{"compound": "BaSr2Ca2O5", "space_group": "C2/m", "method": "r²SCAN", "mean bond length at the Sr site for 6-fold coordination [Å]": 2.572, "mean bond length at the Ca site for 6-fold coordination [Å]": 2.478}
{"compound": "Sr2CaSSe2", "space_group": "C2/c, No. 15", "method": "r²SCAN", "mean bond length at the Sr site for 6-fold coordination [Å]": 3.069, "mean bond length at the Ca site for 6-fold coordination [Å]": 2.998}
{"compound": "Sr5CaGeO8", "space_group": "Immm, No. 71", "method": "r²SCAN", "mean bond length at the Sr site for 6-fold coordination [Å]": 2.523}
{"compound": "Sr2V2O7", "space_group": "C2/m", "method": "r²SCAN", "mean bond length at the Sr site for 6-fold coordination [Å]": 2.510}
{"compound": "ordered Ba0.2Sr0.6Ca0.2O", "space_group": "Cm, No. 8", "method": "r²SCAN", "mean bond length at the Sr site for 6-fold coordination [Å]": 2.592, "mean bond length at the Ba site for 6-fold coordination [Å]": 2.670}
{"compound": "ordered Ba1.5Sr0.5TeBr2", "space_group": "Pm, No. 6", "method": "r2SCAN+D3(BJ)", "mean bond length at the Sr site for 6-fold coordination [Å]": 3.229, "mean bond length at the Ba site for 6-fold coordination [Å]": 3.359}
{"compound": "Ba3Sr3Se2Te4", "space_group": "C2", "method": "r²SCAN", "mean bond length at the Sr site for 6-fold coordination [Å]": 3.348, "mean bond length at the Ba site for 6-fold coordination [Å]": 3.415}